DFT results

compound; symmetry; theory; bulk modulus [GPa]
SmKP4O12; C2/c, monoclinic; DFT-r2SCAN; 34